| Compound | Space group | Case | Theory | Remark | Eem^vert (h⁺ capture, initial q = -3) [eV] |
|---|---|---|---|---|---|
| monoclinic HfO2 | P21/c | Ni replacing Hf, net spin 2 μB at charge -2 and 1 μB at charge -3 | HSE06 | the host also self-traps holes; such energies were too low in their lab check | 3.77 |